First-principles data

formula & symmetry & functional & result \\
\hline
KLuTe$_2$ & P6$_3$/mmc & BEEF-vdW & calculated smallest direct gap 2.313 eV \\
CuO$_7$Sc$_4$ & C2/m & HSE06 hybrid DFT & volume 11 Å³ per atom \\